Calculated properties

| compound | space group | functional | result |
|---|---|---|---|
| Na(O2)4 | R-3m | r2SCAN meta-GGA | elastic modulus c11 21.6 GPa; elastic modulus c12 8.0 GPa; elastic modulus c13 9.3 GPa; elastic modulus c33 27.5 GPa; elastic modulus c44 8.8 GPa; elastic modulus c14 3.0 GPa |
| Pd5Cu3 | Cmmm | r2SCAN meta-GGA | elastic modulus c11 199 GPa; elastic modulus c12 164 GPa; elastic modulus c13 159 GPa; elastic modulus c22 219 GPa; elastic modulus c23 152 GPa; elastic modulus c33 215 GPa |